At the GGA-PBE level, BaPtSb3 (Fmm2) shows a volume of 29 Å³/atom.

According to rSCAN, BaSrTiMnO6 (Pmmm) has a net magnetic moment of 0.3 μB/atom.

At the GGA-PBE level, MgSiO3 (C2/m) shows a mean distance from Si to its 6 nearest neighbours of 1.840 Å.

At the AM05 level, the (110) facet of zincblende SiGe (H-passivated thin film, t = 13.7 Å) shows an ionization energy of 4.3 eV.

At the GGA-PBE level, a carbon atom occupying a nitrogen lattice site (site 2 of 4) in YAl3N4 (P3m1) (1/16 substitution) shows a lattice constant a of 3.295 Å, a lattice constant c of 10.64 Å, a mean distance from the doped site to its 4 nearest neighbours of 2.005 Å and a change in volume per atom of 1.147 %.

At the SevenNet-0 (machine-learned potential) level, the (001) facet of η-AuSn4 (Ccce) (slab thickness = 13.3 Å) shows a surface energy of 0.2 J/m2.

According to GGA-PBE, a (100) film of LiAl3 (~10 Å thick, outermost Al replaced by In) has a work function of 4.1 eV.

At the r2SCAN meta-GGA level, a neutral gallium vacancy (site 2 of 2) in Al3InGa2N6 (P1) (36 atoms per supercell) shows a net spin moment of the cell of 3 μB and a largest spin moment on one atom of 0.518 μB.

According to SevenNet-0+D3(BJ) (machine-learned potential), the (100) facet of CsLiTeO4 (I-4) (slab thickness = 15.1 Å) has a surface energy of 0.4 J/m2.

At the GGA-PBEsol level, Si substituting for Ga (site 2 of 3) in GaAlSb2 (Pm) (1 in 6) shows a substitution energy of 1.2 eV.

According to DFT-LDA, Sn2S2SeTe (P3m1) has a density of states within about 0.4 eV of the Fermi level of 0.268 states/eV per atom.

At the GGA-PBE level, BaPbHfZrO6 (Pmmm) (remark: doubtful: it includes the strain energy of another functional's geometry) shows a formation energy of -2.9 eV/atom.

According to DFT-LDA, a neutral carbon vacancy (site 1 of 5) in Si6C5Ge (P1) (24 atoms per supercell) has a density of states within about 0.4 eV of the Fermi level of 0.087 states/eV per atom.

According to r2SCAN meta-GGA, the (010) surface of WMo (Cmmm) (13.5 Å film) has a surface energy of 3.3 J/m2.

At the GGA-PBEsol level, Ti3GeN4O2 (P1) shows a mean distance from Ge to its 4 nearest neighbours of 1.833 Å.

At the GGA-PBE level, the (010) facet of HfZrH4 (C2/m) (slab thickness = 5.3 Å) shows a surface energy of 1.8 J/m2.

According to LAK, the (11-20) facet of In2NP (P3m1) (slab thickness = 3.9 Å) has an ionization energy of 5.6 eV.

At the PBE+D3(BJ) level, In4Se3S (Cm) shows a lattice constant a of 16.66 Å, a lattice constant b of 3.999 Å, a lattice constant c of 6.920 Å, a density of 5.296 g/cm³, a mean distance to the nearest neighbour of 2.615 Å and a β of the conventional cell of 97.90 °.

According to PBE+D3+SOC, a sheet of TlGaSeTe (P63mc) (2 layers thick) has a density of states within about 0.2 eV of the Fermi level of 0.111 states/eV per atom.

At the GGA-PBE level, a neutral H interstitial in SnGe3O8 (Cmmm) (24-atom cell) shows a calculated widest gap near the Fermi level of 1.007 eV and a calculated gap between filled and empty levels of 0.000 eV.

According to GGA-PBE, Nb2N (P-3m1) has a lattice constant a of 3.134 Å and a lattice constant c of 4.854 Å.

At the GGA-PBEsol level, neutral tin on the silicon site in SnSiO4 (P-421m) (pure-element reservoirs, 24-atom supercell) shows a formation energy of 3.6 eV.

According to MACE-MPA-0 (machine-learned potential), the (100) facet of PtNiGe2 (Pmn21) (slab thickness = 7.1 Å) has a surface energy of 1.1 J/m2.

At the GGA-PBE level, an antimony atom occupying a selenium lattice site in Mg2Cd2S3Se (Cmmm) (in-plane biaxial strain of -1%, (010)-oriented ({001} in the tetragonal setting), 1 of 4 sites doped) shows a lattice constant a of 7.623 Å, a lattice constant b of 11.09 Å, a lattice constant c of 3.810 Å, a mean distance from the doped site to its 6 nearest neighbours of 2.850 Å and a change in volume per atom of 0.857 %.

At the GGA-PBEsol level, a lithium atom occupying a lead lattice site (site 6 of 6) in Pb6SSe3Te2 (P3m1) (1/18 substitution) shows a substitution energy of -0.4 eV.

At the GGA-PBEsol level, the (001) facet of CoNi4 (C2/m) (slab thickness = 10.5 Å) shows a surface energy of 2.7 J/m2.

At the HSE06 hybrid DFT level, α-Pb3V2O8 (C2) shows a calculated widest gap near the Fermi level of 3.961 eV and a calculated gap between filled and empty levels of 3.961 eV.

According to rVV10, the (11-20) facet of AlInN2 (R-3m) (slab thickness = 4.6 Å) has a calculated band gap of 0.0 eV. When Al0.5In0.5N (alloy, wurtzite, P63mc) is measured, the optical gap is 2.56 eV (film, sputtered on sapphire, degenerate n-type 10^20-10^21 cm-3, Burstein-Moss shifted).

According to GGA-PBE, Fe substituting for Co in Co (Fm-3m) (1 in 27) has a density of states within about 0.4 eV of the Fermi level of 1.131 states/eV per atom, a spin polarisation near the Fermi level of -59.84 %, a net spin moment of the cell of 44.47 μB and a largest spin moment on one atom of 2.485 μB.

According to HSE06@PBE, a sheet of ZrSSe (P3m1) (thickness 1 layer) has an ionization energy of 6.2 eV.

At the GGA-PBE level, the (100) surface of TiWNi4 (C2/m) (11.7 Å film) shows a density of states within about 0.2 eV of the Fermi level of 0.950 states/eV per atom.

At the SevenNet-l3i5 (machine-learned potential) level, the (010) facet of TiNiGe (Pnma) (slab thickness = 5.6 Å) shows a surface energy of 1.8 J/m2.